Computed values

When a shorted capacitor of polar (Pca21) Hf0.5Zr0.5O2 (001) between Cu(111) electrodes (8 cation planes thick, ordered alloy, fcc Cu strained to fit the film, abrupt single-domain model, polarization counted from cubic fluorite, polarized from bottom to top, with one O moved from the film's outermost layer into the electrode at the bottom interface, one per 79 Å², neutral cell) is calculated with r2SCAN+rVV10 (remark: not checked against measurements; the moved atom left the layer that it was put in), the distance from the vacancy to the nearest O atom after relaxation is 2.37 Å, the distance from the vacancy to the nearest Hf atom after relaxation is 2.00 Å, the distance from the vacancy to the nearest Cu atom after relaxation is 1.54 Å, the optimised nearest-neighbour separation of the displaced oxygen from zirconium is 2.12 Å, the distance from the moved O to the nearest O (after relaxation) is 2.44 Å and the optimised nearest-neighbour separation of the displaced oxygen from hafnium is 2.31 Å.